Calculations on the conversion of HF and Zr(OH)3(NH2) to NH3 and ZrF(OH)3 in an aqueous medium (undissociated molecules at 1 mol/L in pure water, no explicit solvent) with ωB97M-V/C-PCM//B3LYP-D4 (remark: checked against only a few measurements) yield a Gibbs energy of reaction at 25 °C of -130.4 kJ/mol.

Calculations on the reaction Si(CH3)3(OSi(OH)3) + NH3 = Si(CH3)3(NH2) + Si(OH)4 (aqueous, as written) (undissociated molecules at 1 mol/L in pure water, no explicit solvent) with r2SCAN-D4/SMD//B3LYP-D4 (remark: checked against only a few measurements) yield a Gibbs energy of reaction at 25 °C of 58.8 kJ/mol.

With DLPNO-CCSD(T)/CBS//B3LYP-D4 plus ωB97M-V/SMD solvation, we obtain for the conversion of HF and SiF(GeH3)3 to SiF2(GeH3)2 and GeH4 in an aqueous medium (undissociated molecules at 1 mol/L in pure water, no explicit solvent) (remark: checked against only a few measurements; the continuum hydrates HF too weakly) a Gibbs energy of reaction at 25 °C of -111.4 kJ/mol.

Calculations on the aqueous-phase reaction of Zn(OH)(OZn(OH)(H2O)2)(H2O)2 with HCl to give ZnCl(OH)(H2O)2 and Zn(OH)2(H2O)2 (undissociated molecules at 1 mol/L in pure water, no explicit solvent) with DLPNO-CCSD(T)/CBS//B3LYP-D4 plus ωB97M-V/SMD solvation (remark: checked against only a few measurements) yield a Gibbs energy of reaction at 25 °C of -59.8 kJ/mol.

Calculations on the aqueous reaction HF + H6O5Si3 (SMILES O[Si]1(O)O[SiH2]O[SiH2]O1) → SiF(OH)2(OSiH2OSiH2OH) (undissociated molecules at 1 mol/L in pure water, no explicit solvent) with LC-ωPBE-D3(BJ)/SMD//B3LYP-D4 (remark: checked against only a few measurements; the continuum hydrates HF too weakly) yield a Gibbs energy of reaction at 25 °C of -17.2 kJ/mol.

With PBE0-D3(BJ)/SMD//B3LYP-D4, we obtain for the aqueous-phase reaction of H3PO4 with Si(OH)2(SiH3)2 to form Si(OH)2(SiH3)(OP(O)(OH)2) and SiH4 (undissociated molecules at 1 mol/L in pure water, no explicit solvent) (remark: checked against only a few measurements) a Gibbs energy of reaction at 25 °C of -104.0 kJ/mol.

Calculations on the conversion of SiF3(OSiH3) and NH2OH to SiF3(ONH2) and SiH3(OH) in an aqueous medium (undissociated molecules at 1 mol/L in pure water, no explicit solvent) with PBE0-D3(BJ)/SMD//B3LYP-D4 (remark: checked against only a few measurements) yield a Gibbs energy of reaction at 25 °C of 21.8 kJ/mol.

With ωB97M-V/SMD//B3LYP-D4, we obtain for HF + SiF3(OSi(OSiH3)3) → SiF4 + Si(OH)(OSiH3)3 (in water) (undissociated molecules at 1 mol/L in pure water, no explicit solvent) (remark: checked against only a few measurements; the continuum hydrates HF too weakly) a Gibbs energy of reaction at 25 °C of -16.5 kJ/mol and an electronic energy of reaction of -4.5 kJ/mol.